DFT results

Calculations on aqueous [Ba(C2H4NO2)(OH)(H2O)6] (distorted dodecahedral, singlet, ligand bound by 1 carboxyl O; ligand, in any protonation state: glycinate) with ωB97M-V/SMD//B3LYP-D4 with no outer waters yield an intrinsic atomic orbital (IAO) charge of the Ba atom of 1.83 e, a total IAO charge on the glycinate ligand of -0.74 e, a mean q_IAO per H₂O ligand of -0.04 e, an IAO partial charge of the OH ligand of -0.82 e and an intrinsic atomic orbital (IAO) charge of the most positive hydrogen of 0.423 e.
Calculations on the reaction Ge-O + NH3 → Ge-NH2 + H-O of one molecule with one Ge-O bond in amorphous GeO2 (at one 1.76 Å bond picked as typical, with the attacked Ge bonded to O at 1.74, O at 1.75, O at 1.76 and O at 1.77 Å, and the leaving O to 2 Ge at an angle of 126° to the bond) with PBE0-D3(BJ) on r²SCAN+rVV10 geometries (remark: not checked against measurements; a learned potential made the glass; other bonds change too) yield an energy of the molecular precursor state relative to the gas-phase molecule plus the empty glass of -0.90 eV.
Calculations on Ca:ZrO2 in the antipolar Pbca phase, 6.25 cation% Ca, with compensating V_O on 3.12% of O sites (in-plane lattice fixed to the polar phase's (111) plane at -2% biaxial strain, most stable orientation of this phase, one Zr30Ca2O62 special quasirandom structure) with DFT (PBEsol) (remark: not checked against measurements) yield a shortest pseudocubic lattice parameter of 5.017 Å, an intermediate pseudo-cubic cell parameter of 5.096 Å and a largest pseudocubic lattice parameter of 5.211 Å.
Calculations on CHCHCCHC(a) → CHCCHC(a) + CH(a) on the rhodium (100) surface with r²SCAN+rVV10//rev-vdW-DF2 (remark: the same calculation in rev-vdW-DF2 missed its lab check) yield an activation energy from the adsorbed reactant of 1.00 eV.
Calculations on iridium diffusing by the vacancy mechanism in CoSi2 (space group Fm-3m, no. 225) (substitutional on the Co site, paired with a Co vacancy, chemical potentials limited by the elemental phases or spontaneous vacancy formation, competing compounds neglected) with PBEsol on r²SCAN geometries (remark: the same calculation in r2SCAN missed its lab check; an upper bound; diffusion in real samples may be far faster) yield an E_a for diffusion, equilibrium c_v, Co-rich of 4.68 eV and an E_a for diffusion, equilibrium c_v, Si-rich of 2.95 eV.
With DFT (r2SCAN), we obtain for hydrogen incorporated on the oxygen sublattice in monoclinic ZrO2 (3-fold O site, q = -1) (remark: sensitive to a small gap between the defect's levels) an on-site force constant of H along the softest direction of 1.1 eV/Å², an intermediate principal value of the onsite force-constant tensor Φ_ii of the hydrogen atom of 4.7 eV/Å² and a H self-force constant along the stiffest principal axis of 7.5 eV/Å².
Calculations on N on C's site next to interstitial N in 4H-SiC (space group P63mc) (on the quasi-cubic site of C, net spin 1 μB at charge +1 and 0 μB at charge 0, in a metastable form at charge 0) with DFT (r2SCAN) (remark: it has rearranged away from the named sites; the carrier changes its orbital on the way; such barriers missed their lab check, and real ones can be far lower) yield an E_b (Marcus), hole capture, q = 0 of 0.01 eV.
Calculations on β-Si3N4(10-10) (4.5 NH2/nm², 4.5 NH/nm²) after uptake of 4.5 HF/nm² (1.32 nm² slab cell) with r²SCAN+rVV10 (remark: from a provisional projection) yield a back-bond strength as mean ICOHP before modification, Si–N bonds that stay intact at surface Si bonding to 1 added F of -8.15 eV and an avg. ICOHP (Si–N back bonds, intact), after modification, surface Si bound to 1 added F of -8.48 eV.
Calculations on AlLuSi (space group Cmcm, no. 63) with DFT (PBEsol) (remark: not checked against measurements) yield a ballistic-limit conductance per cross-sectional area, current crossing the (001) plane of 0.376 ×10¹⁵ S/m², a ballistic-limit conductance per cross-sectional area, current crossing the (100) plane of 0.535 ×10¹⁵ S/m², a ballistic-limit conductance per cross-sectional area, current crossing the (010) plane of 0.301 ×10¹⁵ S/m², a ballistic-limit conductance per cross-sectional area, current crossing the (110) plane of 0.507 ×10¹⁵ S/m², a ballistic-limit conductance per cross-sectional area, current crossing the (101) plane of 0.477 ×10¹⁵ S/m² and a ballistic-limit conductance per cross-sectional area, current crossing the (011) plane of 0.371 ×10¹⁵ S/m².
Calculations on the reaction Al(C2H5)2(acac)* → Al(C2H5)(acac)* + C2H5* on Al-terminated Ni2Al3(10-11) (acac: acetylacetonate) with harmonic transition-state theory on r²SCAN+rVV10//rev-vdW-DF2 (remark: the same calculation in rev-vdW-DF2 missed its lab check on barriers) yield a log10 k_fwd (s⁻¹) at 200 °C of 9.3, a log10 k_fwd (s⁻¹) at 300 °C of 9.7, a log10 k_fwd (s⁻¹) at 400 °C of 10.0, a base-10 logarithm of the per-site reverse rate constant in s⁻¹ at 300 °C and unit coverages of 5.9 and a base-10 logarithm of the reactive sticking coefficient at 300 °C of 0.0.
Calculations on gold diffusing by the vacancy mechanism in IrO2 (space group P4_2/mnm, no. 136) (substitutional on the Ir site, paired with an Ir vacancy, chemical potentials limited by the elemental phases or spontaneous vacancy formation, competing compounds neglected) with RPBE on r²SCAN geometries (remark: the same calculation in r2SCAN missed its lab check; a structure wasn't relaxed in its final electronic state; diffusion in real samples may be far faster) yield an E_a for diffusion, equilibrium c_v, Ir-rich of 5.98 eV and an E_a for diffusion, equilibrium c_v, O-rich of 4.15 eV.
With r²SCAN+rVV10//rev-vdW-DF2, we obtain for the reaction Ir(EtCp)(CO)2* + O* → Ir(cyclo[C(CHCH3)CHCHCHCH])(CO)2* + OH* on Ir(111) precovered with 7.4 O per nm² (1.61 nm² cell) (remark: the same calculation in rev-vdW-DF2 missed its lab check on clean surfaces' barriers; the clean surface's cell may differ in width) a transition-state destabilisation relative to the clean surface, both energies referenced to the gas (positive = less stable) of 2.26 eV.